1. substitutional chlorine impurity (Cl_O) in an amorphous oxide of In and Ga in the atomic ratio 3:1, E_F = E_C, relative to ½Cl2 and ½O2, O site with In neighbors at 2.15, 2.16, 2.17 and 2.21 Å in the pristine host: HSE06 (relaxed in HSE06) (remark: a learned potential made the glass; not checked against measurements; one site in one model) defect formation energy E^f[X^q] for q = +1 2.62 eV, defect formation energy E^f[X^q] for q = -1 4.08 eV
2. interstitial O near the interface of amorphous Al2O3 on amorphous InGaZn4O7, 0.3 Å into the amorphous Al2O3 from interface 2, bonded to 1 Al + 1 O at charge 0, bonded to 2 Al + 1 Ga at charge -2, Fermi level at the VBM of amorphous InGaZn4O7, against O2 molecules: HISS (remark: one site in one model; not checked against measurements) E^f (q = 0) 0.59 eV
3. N(CH3)2 adsorbate on a tetragonal MoSi2(112) slab with Si termination and a pre-existing Si adlayer of 14.5 atoms/nm², slab area 1.24 × 10⁻¹⁴ cm² per cell: r2SCAN+rVV10//rev-vdW-DF2 (remark: the same calculation in rev-vdW-DF2 missed its lab check on clean surfaces; the layer is metastable) formation energy (gas-phase references: CH4, NH3, H2) 0.79 eV, ΔΔE_ads vs. clean surface (positive = weaker binding) 0.01 eV
4. incorporated water (one molecule, as H2O or two hydroxyls) in amorphous In-Ga-Zn-O with [In]:[Ga]:[Zn] = 4:1:1, at a site beside a void where it rests at charge 0 as two hydroxyls, with O bonded to Zn at 2.08 Å, In at 2.26 Å, In at 2.26 Å, and O bonded to In at 2.09 Å, In at 2.17 Å, Fermi level at the conduction band minimum, against water vapour: HISS (remark: a learned potential made the glass; not checked against measurements, and a related check on crystals missed; without dispersion; one site in one model) defect formation energy E^f[X^q] for q = 0 -1.16 eV
5. CCCCC adsorbed on the Mo(110) surface: r2SCAN+rVV10//rev-vdW-DF2 (remark: the same calculation in rev-vdW-DF2 missed its lab check) formation energy ΔE_f with respect to gaseous CH4 and H2 6.28 eV
6. NCCN adsorbed on the Ir(211) surface: r2SCAN+rVV10//rev-vdW-DF2 (remark: the same calculation in rev-vdW-DF2 missed its lab check) formation energy (gas-phase references: NH3, CH4, H2) 5.07 eV
7. BOC(CH3)(CHC(CH3)(O)) surface species on Ru(0001): rev-vdW-DF2 (remark: this method missed its lab check; some starts fell apart, so it may be short-lived) formation energy w.r.t. BH3(g) + H2O(g) + CH4(g) + H2(g) 1.93 eV
8. SiICH3 adsorbed on the Si-terminated NbSi2(10-12) surface: optB88-vdW//rev-vdW-DF2 (remark: the same calculation in rev-vdW-DF2 missed its lab check; some starts fell apart, so it may be short-lived) formation energy w.r.t. CH4(g) + SiH4(g) + HI(g) + H2(g) -1.25 eV
9. H interstitial in amorphous In-Ga-Zn-O (In:Ga:Zn = 3:1:2), mean over 4 sites with 1 In + 1 Ga around the site, Fermi level at the conduction band minimum, against ½H2: hybrid DFT (HSE06) (remark: a learned potential made the glass; not checked against measurements) formation energy in charge state -1 (hydride configurations only for charge -1) 1.13 eV
10. CH2NH2/Al3Sc(111) with mixed Al/Sc termination: optB88-vdW//rev-vdW-DF2 (remark: the same calculation in rev-vdW-DF2 missed its lab check) formation energy (gas-phase references: CH4, NH3, H2) 0.42 eV
11. atomic H adsorbed on Al-terminated θ-CuAl2(001) precovered with 10.9 N per nm², slab area 1.46 × 10⁻¹⁴ cm² per cell: rev-vdW-DF2 (remark: this method missed its lab check on clean surfaces; the surface itself rearranges; may include a further rebuilding of the surface) formation energy relative to H2(g) 0.16 eV, ΔΔE_ads vs. clean surface (positive = weaker binding) 0.26 eV
12. Mo2N(001) slab (β phase, Mo/N termination) with Mo(OH)N adsorbed: optB88-vdW//rev-vdW-DF2 (remark: the same calculation in rev-vdW-DF2 missed its lab check) ΔE_form (ref. Mo(s), NH3(g), H2O(g), H2(g)) -0.79 eV